DFT results

When YNbO4 (yttrium niobium oxide) (space group P2_1) (-2.4% biaxial strain in the (100) plane) is calculated with MACE-MPA-0 (machine-learned potential), the energy relative to the unstrained cell is 12.84 meV/atom and the mean in-plane stress, positive in tension is -6.817 GPa.
We ran rigid-ion Morse (force field) on Mg3Zn5O8 (magnesium zinc oxide) (space group P3m1) (+1.5% shear strain between [11-20] and [0001]) and found that its energy relative to the unstrained cell is 0.341 meV/atom and its shear stress is 0.617 GPa.
When Ni3Fe (space group R-3m) (+2% biaxial strain in the (0001) plane, other dimensions held) is calculated with SevenNet-0 (machine-learned potential), the energy relative to the unstrained cell is 7.583 meV/atom and the mean in-plane stress, positive in tension is 5.606 GPa.
When the Zr-Co-Cu compound Zr2CoCu (space group Pm) (-0.75% uniaxial strain along [001]) is calculated with EAM (force field) (remark: doubtful: it relaxed to a cell whose proportions differ from the given one's by over 8%), the energy relative to the unstrained cell is 0.208 meV/atom and the uniaxial stress, positive in tension is -0.546 GPa.